Q: What does r2SCAN+rVV10 on rescaled r2SCAN geometries give for one Ar atom captured by the Al monovacancy in cubic Mo$_{3}$Al (space group Pm$\bar{3}$n) (Ar at a site neighboring 12 Mo) (remark: not checked against measurements)?
A: The E$_{b}$ of interstitial Ar to the vacancy (no ZPE, E$_{b}$ > 0 for attraction) is 6.32 eV and the trapping energy of interstitial argon at the vacancy (positive if trapping is favourable, including r2SCAN zero-point energy) is 6.35 eV.